- Ag3Sn2Sb (No. 123), on the lattice of Cu3Sn2Sb: DFT (PBEsol) (remark: doubtful) density of states within about 0.2 eV of the Fermi energy 0.340 states/eV per atom
- ordered Mo1.5W1.5Si (No. 155): LAK density of states within about 0.2 eV of the Fermi energy 0.421 states/eV per atom